Calculations on FeRhTa4 [P4/mcc] with optB86b-vdW yield a density of states within about 0.4 eV of the Fermi level of 0.954 states/eV per atom. With r2SCAN, we obtain for N substituting for P (site 1 of 2) in In6P2As3Sb [P3m1] (1 in 6) a density of states within about 0.4 eV of the Fermi level of 0.412 states/eV per atom.